We ran DFT (LDA) on GaAl2PAs2 [Imm2] (on the lattice of InAl2PAs2) and found that its m<sub>e</sub>* is 0.09 m₀.
When ordered AlAs<sub>0.5</sub>Sb<sub>0.5</sub> [Cm] (Cm order with 61% unlike pairs) is calculated with DFT-PBE, the m<sub>e</sub>* is 0.11 m₀.
When Cs<sub>4</sub>BiNbBr<sub>12</sub> [R-3m] (on the lattice of Cs4BiNbI12) is calculated with DFT-PBEsol (remark: doubtful), the m<sub>e</sub>* is 6.44 m₀.
When Pb<sub>2</sub>SbNbO<sub>6</sub> [Pmm2] is calculated with DFT-PBE, the m<sub>e</sub>* is 0.52 m₀.
When ordered In<sub>0.5</sub>Ga<sub>1.5</sub>O<sub>3</sub> [Cm] (+2.4% biaxial strain in the (100) plane) is calculated with DFT-PBE, the m<sub>e</sub>* is 0.18 m₀.
When Nb<sub>2</sub>O<sub>5</sub> [P2<sub>1</sub>/m] (+2.4% uniaxial strain along [100]) is calculated with optB88-vdW (remark: doubtful), the m<sub>e</sub>* is 0.98 m₀. Experiment gives unstrained Nb2O5 (phase not stated) an electron mass of 3 m_e (density-of-states).
We ran WC on hexagonal Na<sub>3</sub>Sb (+1.5% biaxial strain in the (0001) plane) and found that its m<sub>e</sub>* is 0.06 m₀.
When In<sub>3</sub>GaTe<sub>2</sub>S<sub>2</sub> [P3m1] is calculated with optB88-vdW (remark: doubtful: the gap is so narrow that the bands may be inverted), the m<sub>e</sub>* is 0.08 m₀.
We ran DFT-PBEsol on SnGeSi<sub>10</sub> [Cm] (-1% biaxial strain in the (100) plane) and found that its m<sub>e</sub>* is 0.27 m₀.
When rutile TiO2 [P42/mnm] is calculated with GFN1-xTB (tight binding), the m<sub>e</sub>* is 1.16 m₀. As measured, TiO2 (anatase, I41/amd) has an electron mass of 1 m_e (smallest effective mass, slightly oxygen-deficient).
We ran DFT-PBEsol on YSc<sub>3</sub>Al<sub>2</sub>N<sub>6</sub> [C2] (-2% biaxial strain in the (001) plane) (remark: doubtful) and found that its m<sub>e</sub>* is 0.29 m₀.
We ran GFN1-xTB (tight binding) on W<sub>2</sub>Mo<sub>2</sub>S<sub>7</sub>Se [Pm] and found that its m<sub>e</sub>* is 0.79 m₀.